formula  space group  theory  remark  result
Ba5Cr3O13  P21, no. 4  r²SCAN+U  -  stiffness matrix element C44 21.6 GPa; stiffness matrix element C55 25.0 GPa; stiffness matrix element C66 21.9 GPa; stiffness matrix element C15 -0.9 GPa; stiffness matrix element C25 0.2 GPa; stiffness matrix element C35 -0.5 GPa
LaMgNi4  F-43m  DFT (r2SCAN)  -  stiffness matrix element C11 168 GPa; stiffness matrix element C12 92.7 GPa; stiffness matrix element C44 56.4 GPa
C11H14N2O5  P21, no. 4  r²SCAN+rVV10  -  stiffness matrix element C11 33.8 GPa; stiffness matrix element C12 12.2 GPa; stiffness matrix element C13 6.8 GPa; stiffness matrix element C22 19.4 GPa; stiffness matrix element C23 7.5 GPa; stiffness matrix element C33 12.3 GPa
Ba12Pd6Bi  Im-3  DFT (r2SCAN)  -  stiffness matrix element C11 37.2 GPa; stiffness matrix element C12 8.9 GPa; stiffness matrix element C44 8.7 GPa
AgIn5Te8  C2  r²SCAN+rVV10  -  stiffness matrix element C46 0.0 GPa
Hf2MoO6  P-1, no. 2  r²SCAN+U  -  stiffness matrix element C45 -3.5 GPa; stiffness matrix element C46 -0.5 GPa; stiffness matrix element C56 -13.7 GPa
NiInTiS3  P21/m, no. 11  DFT (r2SCAN)  -  stiffness matrix element C44 30.5 GPa; stiffness matrix element C55 28.4 GPa; stiffness matrix element C66 25.1 GPa; stiffness matrix element C15 3.7 GPa; stiffness matrix element C25 6.1 GPa; stiffness matrix element C35 23.2 GPa
K2MnS2  Ibam, no. 72  r²SCAN+rVV10  -  stiffness matrix element C11 42.9 GPa; stiffness matrix element C12 25.8 GPa; stiffness matrix element C13 20.0 GPa; stiffness matrix element C22 54.0 GPa; stiffness matrix element C23 11.6 GPa; stiffness matrix element C33 62.4 GPa
Ni2ScGeO6  P1, no. 1  r²SCAN+U  -  stiffness matrix element C24 0.5 GPa; stiffness matrix element C25 -21.4 GPa; stiffness matrix element C26 -2.7 GPa; stiffness matrix element C34 4.7 GPa; stiffness matrix element C35 -6.2 GPa; stiffness matrix element C36 2.0 GPa
C20H12Cd3N14S6  P-1, no. 2  r²SCAN+rVV10  -  stiffness matrix element C11 19.1 GPa; stiffness matrix element C12 12.1 GPa; stiffness matrix element C13 11.4 GPa; stiffness matrix element C22 25.9 GPa; stiffness matrix element C23 17.2 GPa; stiffness matrix element C33 37.0 GPa
La6RhGe2S14  P1, no. 1  DFT (r2SCAN)  -  stiffness matrix element C24 0.4 GPa; stiffness matrix element C25 -1.4 GPa; stiffness matrix element C26 -0.5 GPa; stiffness matrix element C34 -1.0 GPa; stiffness matrix element C35 0.0 GPa; stiffness matrix element C36 0.4 GPa
gamma0-Li2ZnSiO4  -  DFT (r2SCAN)  -  stiffness matrix element C44 50.2 GPa; stiffness matrix element C55 59.8 GPa; stiffness matrix element C66 48.6 GPa; stiffness matrix element C15 4.3 GPa; stiffness matrix element C25 3.8 GPa; stiffness matrix element C35 6.1 GPa
Mg6In5Sb  P2/m, no. 10  DFT (r2SCAN)  -  stiffness matrix element C11 69.3 GPa; stiffness matrix element C12 32.3 GPa; stiffness matrix element C13 42.5 GPa; stiffness matrix element C22 71.3 GPa; stiffness matrix element C23 33.2 GPa; stiffness matrix element C33 66.1 GPa
MgAuF6  R-3, no. 148  DFT (r2SCAN)  -  stiffness matrix element C11 58.1 GPa; stiffness matrix element C12 4.6 GPa; stiffness matrix element C13 31.9 GPa; stiffness matrix element C33 80.1 GPa; stiffness matrix element C44 43.5 GPa; stiffness matrix element C14 -19.8 GPa
Cu2Zn8Al  C2/m, no. 12  DFT (r2SCAN)  elastically unstable  stiffness matrix element C46 -13.8 GPa
C16H18Cu3N2O18P4  P-1, no. 2  r²SCAN+rVV10  -  stiffness matrix element C24 -6.2 GPa; stiffness matrix element C25 -8.6 GPa; stiffness matrix element C26 30.2 GPa; stiffness matrix element C34 8.3 GPa; stiffness matrix element C35 -19.7 GPa; stiffness matrix element C36 1.2 GPa
Ba2AuZn  Amm2, no. 38  DFT (r2SCAN)  -  stiffness matrix element C44 10.2 GPa; stiffness matrix element C55 10.4 GPa; stiffness matrix element C66 5.9 GPa
Ba2MgC6O6N6  R-3, no. 148  DFT (r2SCAN)  -  stiffness matrix element C15 1.8 GPa
Y2IrPdGa4  Amm2, no. 38  DFT (r2SCAN)  -  stiffness matrix element C11 145 GPa; stiffness matrix element C12 112 GPa; stiffness matrix element C13 59.4 GPa; stiffness matrix element C22 201 GPa; stiffness matrix element C23 85.7 GPa; stiffness matrix element C33 169 GPa
Y12Ni5Al  Immm, no. 71  DFT (r2SCAN)  -  stiffness matrix element C44 24.4 GPa; stiffness matrix element C55 27.6 GPa; stiffness matrix element C66 19.1 GPa
YHfZr2P4  P2/m, no. 10  DFT (r2SCAN)  -  stiffness matrix element C44 109 GPa; stiffness matrix element C55 110 GPa; stiffness matrix element C66 80.6 GPa; stiffness matrix element C15 -40.4 GPa; stiffness matrix element C25 40.5 GPa; stiffness matrix element C35 -0.6 GPa
Fe2P5O15  Pc, no. 7  r²SCAN+U  -  stiffness matrix element C44 53.2 GPa; stiffness matrix element C55 36.6 GPa; stiffness matrix element C66 33.4 GPa; stiffness matrix element C15 0.3 GPa; stiffness matrix element C25 14.9 GPa; stiffness matrix element C35 3.1 GPa
MgAl4S7  Pmn21  DFT (r2SCAN)  -  stiffness matrix element C44 10.5 GPa; stiffness matrix element C55 19.0 GPa; stiffness matrix element C66 19.3 GPa
Zr3IrPd2  Cmmm  DFT (r2SCAN)  -  stiffness matrix element C11 231 GPa; stiffness matrix element C12 137 GPa; stiffness matrix element C13 158 GPa; stiffness matrix element C22 181 GPa; stiffness matrix element C23 129 GPa; stiffness matrix element C33 185 GPa